Calculated properties

| crystal | space group | functional | E_above_hull [meV/atom] | crystal binding energy relative to isolated atoms [eV/atom] | crystallographic density D_x [g/cm^3] | formation energy with SOC [eV/atom] |
|---|---|---|---|---|---|---|
| Li4InSbO6 | #5 | r2SCAN | 0.0 | 4.36 | 4.98 | -1.999 |